* ReVW$_{2}$S$_{8}$ (Imm2, no. 44): DSH calculated bandgap energy 1.00 eV
* Pt<sub>5</sub>Zn (P4/mmm): r2SCAN+SOC ΔH<sub>f</sub> -0.19 eV per atom
* K2CdN12 (C2/m), neutral K vacancy, 45-atom cell: vdW-DF2 largest local magnetic moment (spin contribution) 0.053 μ_B
* WMo<sub>2</sub>Cr (P4mm): hybrid DFT (HSE06) calculated bandgap energy 0.00 eV